Computed values

With HSE06 (partly with r²SCAN force constants) + T-matrix and Boltzmann transport, we obtain for an I-on-C substitution in 4H-SiC (4H structure, h site of the C sublattice, defect charge +3, scattering by free carriers omitted, mean over directions) (remark: the same calculation in r2SCAN missed its lab check on dopants that give free carriers; the defect's scattering is probably a little low; from a small supercell, whose images affect the defect strongly) a threshold defect concentration (lowering the lattice thermal conductivity at 300 K by 10%) of 9.2e+17 cm⁻³ and a threshold defect concentration (lowering the lattice thermal conductivity at 300 K by 50%) of 2.8e+19 cm⁻³.

With r²SCAN + T-matrix and Boltzmann transport, we obtain for H at an interstitial site in B3 AlSb (-1 charge state, excluding phonon scattering by free carriers) (remark: this method missed its lab check on dopants that give free carriers; the defect's scattering is probably a little low) a threshold defect concentration (lowering the lattice thermal conductivity at 300 K by 10%) of 4.7e+18 cm⁻³ and a threshold defect concentration (lowering the lattice thermal conductivity at 300 K by 50%) of 6.8e+19 cm⁻³.

With HSE06 (partly with r²SCAN force constants) + T-matrix and Boltzmann transport, we obtain for a Ga-on-Al substitution in wurtzite AlN [P63mc, #186] (direction-averaged value for charge-neutral defects) (remark: the same calculation in r2SCAN missed its lab check) a threshold defect concentration (lowering the lattice thermal conductivity at 300 K by 10%) of 7.2e+18 cm⁻³ and a threshold defect concentration (lowering the lattice thermal conductivity at 300 K by 50%) of 1.3e+20 cm⁻³.

With HSE06 (partly with r²SCAN force constants) + T-matrix and Boltzmann transport, we obtain for a Ta-on-In substitution in GaInZnO4 [R3m, #160] (ordered structure, charge state +2, phonon-carrier scattering neglected, directionally averaged) (remark: the same calculation in r2SCAN missed its lab check on dopants that give free carriers; the defect's scattering is probably a little low; the real, disordered material conducts heat much less well) a threshold defect concentration (lowering the lattice thermal conductivity at 300 K by 10%) of 3.4e+19 cm⁻³ and a threshold defect concentration (lowering the lattice thermal conductivity at 300 K by 50%) of 8.7e+20 cm⁻³.

With PBEsol (partly with r²SCAN force constants) + T-matrix and Boltzmann transport, we obtain for an As-on-Al substitution in α-Al2O3 (q = +2, without phonon-carrier scattering, orientational average) (remark: the same calculation in r2SCAN missed its lab check on dopants that give free carriers; the defect's scattering is probably a little low) a threshold defect concentration (lowering the lattice thermal conductivity at 300 K by 10%) of 5.1e+19 cm⁻³ and a threshold defect concentration (lowering the lattice thermal conductivity at 300 K by 50%) of 9.5e+20 cm⁻³.

Calculations on a Sb-on-B substitution in cubic BAs [F-43m, #216] (+2 charge state, excluding phonon scattering by free carriers) with PBEsol (partly with r²SCAN force constants) + T-matrix and Boltzmann transport (remark: the same calculation in r2SCAN missed its lab check on dopants that give free carriers; from a small supercell, whose images affect the defect strongly) yield a threshold defect concentration (lowering the lattice thermal conductivity at 300 K by 10%) of 6.1e+17 cm⁻³ and a threshold defect concentration (lowering the lattice thermal conductivity at 300 K by 50%) of 6.8e+18 cm⁻³.

With r²SCAN + T-matrix and Boltzmann transport, we obtain for a La-on-In substitution in zincblende InP (neutral charge state) (remark: this method missed its lab check) a threshold defect concentration (lowering the lattice thermal conductivity at 300 K by 10%) of 6.7e+17 cm⁻³ and a threshold defect concentration (lowering the lattice thermal conductivity at 300 K by 50%) of 2.2e+19 cm⁻³.

Calculations on an In-on-Si substitution in beta-Si3N4 (q = -1, without phonon-carrier scattering, orientational average) with r²SCAN + T-matrix and Boltzmann transport (remark: this method missed its lab check on dopants that give free carriers; the defect's scattering is probably a little low; may not be converged in the phonon mesh; this method makes the pure crystal's conductivity far too high; a defect's relative effect may be much too large) yield a threshold defect concentration (lowering the lattice thermal conductivity at 300 K by 10%) of 1.8e+18 cm⁻³ and a threshold defect concentration (lowering the lattice thermal conductivity at 300 K by 50%) of 3.1e+19 cm⁻³.